Simulation summary

Formula; Space group; Case; Method; Result
TiFe4Ir; F-43m; -; PBEsol+DMFT; "long-time d-shell moment in the paramagnet (maximum over sites) 1.130 Bohr magnetons; largest instantaneous d-electron local moment 2.054 Bohr magnetons; quasiparticle mass enhancement 2.568"
MnPt4CoNi3; Imm2; +3% biaxial strain in the (001) plane; PBEsol+DMFT; "long-time d-shell moment in the paramagnet (maximum over sites) 3.696 Bohr magnetons; largest instantaneous d-electron local moment 3.843 Bohr magnetons"
NiAs-type vanadium monosulfide; P63/mmc; at 2.5 GPa; PBEsol+DMFT; "long-time d-shell moment in the paramagnet (maximum over sites) 0.443 Bohr magnetons; largest instantaneous d-electron local moment 1.950 Bohr magnetons; quasiparticle mass enhancement 1.491"
PtCo2PdNi4; Pmmm; -; PBEsol+DMFT; "long-time d-shell moment in the paramagnet (maximum over sites) 1.499 Bohr magnetons; largest instantaneous d-electron local moment 1.846 Bohr magnetons; quasiparticle mass enhancement 3.151"
Zr3Ti3Sn2Pb; P-62m; -; PBEsol+DMFT; "long-time d-shell moment in the paramagnet (maximum over sites) 0.209 Bohr magnetons; largest instantaneous d-electron local moment 1.678 Bohr magnetons; quasiparticle mass enhancement 1.166"
MnCo4In3; R-3m; +1.5% (0001) biaxial strain; PBEsol+DMFT; "long-time d-shell moment in the paramagnet (maximum over sites) 3.636 Bohr magnetons; largest instantaneous d-electron local moment 3.778 Bohr magnetons"
Ti3CrC4; R-3m; -; PBEsol+DMFT; "long-time d-shell moment in the paramagnet (maximum over sites) 0.475 Bohr magnetons; largest instantaneous d-electron local moment 1.947 Bohr magnetons; quasiparticle mass enhancement 1.415"
dinickel nitride (Ni2N); Pbcn; constrained to the Mn2N lattice; PBEsol+DMFT; "long-time d-shell moment in the paramagnet (maximum over sites) 0.144 Bohr magnetons; largest instantaneous d-electron local moment 1.115 Bohr magnetons; quasiparticle mass enhancement 1.480"
cubic perovskite SrFeO3; Pm-3m; -; PBEsol+DMFT; "long-time d-shell moment in the paramagnet (maximum over sites) 3.712 Bohr magnetons; largest instantaneous d-electron local moment 3.878 Bohr magnetons"
Cr2Ru3Cu; P4/mmm; -; PBEsol+DMFT; "long-time d-shell moment in the paramagnet (maximum over sites) 0.407 Bohr magnetons; largest instantaneous d-electron local moment 2.063 Bohr magnetons; quasiparticle mass enhancement 1.297"
BaCuMnTe3; P21/m; constrained to the BaCuMnSe3 lattice; PBEsol+DMFT; "long-time d-shell moment in the paramagnet (maximum over sites) 2.554 Bohr magnetons; largest instantaneous d-electron local moment 2.886 Bohr magnetons"
Ni9PdSn2; P4/mmm; -; PBEsol+DMFT; "long-time d-shell moment in the paramagnet (maximum over sites) 0.363 Bohr magnetons; largest instantaneous d-electron local moment 1.032 Bohr magnetons; quasiparticle mass enhancement 1.903"
Sc6RuSe2; P-62m; constrained to the Sc6RuTe2 lattice; PBEsol+DMFT; "long-time d-shell moment in the paramagnet (maximum over sites) 0.044 Bohr magnetons; largest instantaneous d-electron local moment 1.486 Bohr magnetons; quasiparticle mass enhancement 1.012"
SrCoMgGa2; P4/mmm; -; PBEsol+DMFT; "long-time d-shell moment in the paramagnet (maximum over sites) 0.190 Bohr magnetons; largest instantaneous d-electron local moment 1.333 Bohr magnetons; quasiparticle mass enhancement 1.185"
Ti2Rh; I4/mmm; -; PBEsol+DMFT; "long-time d-shell moment in the paramagnet (maximum over sites) 0.060 Bohr magnetons; largest instantaneous d-electron local moment 1.623 Bohr magnetons; quasiparticle mass enhancement 1.149"
MnFe11Ir4; Pm-3m; -; PBEsol+DMFT; "long-time d-shell moment in the paramagnet (maximum over sites) 3.304 Bohr magnetons; largest instantaneous d-electron local moment 3.541 Bohr magnetons"
dicobalt boride (Co2B); I4/mcm; -1.2% (001) biaxial strain; PBEsol+DMFT; "long-time d-shell moment in the paramagnet (maximum over sites) 0.415 Bohr magnetons; largest instantaneous d-electron local moment 1.476 Bohr magnetons; quasiparticle mass enhancement 1.719"
Zn5NiSe8; F-43m; -; PBEsol+DMFT; "long-time d-shell moment in the paramagnet (maximum over sites) 0.217 Bohr magnetons; largest instantaneous d-electron local moment 1.129 Bohr magnetons; quasiparticle mass enhancement 1.101"
LaCoSn6; P4/mmm; at 0.5 GPa; PBEsol+DMFT; "long-time d-shell moment in the paramagnet (maximum over sites) 0.300 Bohr magnetons; largest instantaneous d-electron local moment 1.370 Bohr magnetons; quasiparticle mass enhancement 1.161"
VZnGa2; I-4m2; -; PBEsol+DMFT; "long-time d-shell moment in the paramagnet (maximum over sites) 0.484 Bohr magnetons; largest instantaneous d-electron local moment 1.999 Bohr magnetons; quasiparticle mass enhancement 1.450"
Y2V2O7; Fd-3m; at 6 GPa; PBEsol+DMFT; "long-time d-shell moment in the paramagnet (maximum over sites) 0.979 Bohr magnetons; largest instantaneous d-electron local moment 1.520 Bohr magnetons"
Ru2Ni3Al3Si2; Amm2; +2% (001) biaxial strain; PBEsol+DMFT; "long-time d-shell moment in the paramagnet (maximum over sites) 0.036 Bohr magnetons; largest instantaneous d-electron local moment 1.381 Bohr magnetons; quasiparticle mass enhancement 1.131"
TiNi2Ga; P4/mmm; -; PBEsol+DMFT; "long-time d-shell moment in the paramagnet (maximum over sites) 0.147 Bohr magnetons; largest instantaneous d-electron local moment 1.604 Bohr magnetons; quasiparticle mass enhancement 1.282"
FeAuBi4; P2/m; constrained to the FeAuSb4 lattice; PBEsol+DMFT; "long-time d-shell moment in the paramagnet (maximum over sites) 0.334 Bohr magnetons; largest instantaneous d-electron local moment 1.650 Bohr magnetons; quasiparticle mass enhancement 1.287"